Computed values

ωB97X-D3(BJ) predicts that gaseous SiHFClI (name: chlorofluoroiodosilane) has a Hirshfeld charge q(Si) of 0.38 e, a Hirshfeld charge q(H) of -0.05 e, a Hirshfeld charge q(F) of -0.19 e, a Hirshfeld charge q(Cl) of -0.10 e and a Hirshfeld charge q(I) of -0.04 e.
rev-vdW-DF2 predicts that the splitting of surface-bound HCl into adsorbed chlorine and hydrogen atoms on Si-terminated tetragonal MoSi2(112) has a transition-state Cl–H bond length for the bond being broken of 1.47 Å, an imaginary frequency of the transition state (magnitude, rigid slab) of 286 cm-1, a Bader charge on the adsorbate in the transition state (net) of -0.22 e and a zero-point energy contribution to the forward activation barrier of -0.07 eV.
r2SCAN-D4/SMD//B3LYP-D4 predicts that the attack of water that breaks the Si–Si bond of the SiGeSn cluster model Si(SiH3)(SnH3)(OH)-SiH3 in the aqueous phase (3 further explicit waters, in pure water, direct path with no adduct) (remark: this method missed its lab check) has a reactant-complex free energy at 25 °C, referenced to the free reactants of 9.4 kJ/mol, a Gibbs free energy of TS1 (Si–O formation, Si–Si cleavage and H transfer) relative to the separated reactants at 25 °C of 113.5 kJ/mol, a relative Gibbs energy ΔG of the intermediate (bond cleaved, incoming group bound to the central atom, 25 °C, separated reactants as zero) of 90.3 kJ/mol, a Gibbs free energy of TS2 (2 H transfers) relative to the separated reactants at 25 °C of 112.8 kJ/mol and a ΔG of the product complex vs. separated reactants (25 °C) of -65.2 kJ/mol.
DFT-r2SCAN predicts that the Br(C) defect in 3C-CSi [F-43m, #216] has a r_min(Br–Si), charge state q = +3 of 2.31 Å and an off-center displacement of Br (charge state +3) of 0.00 Å.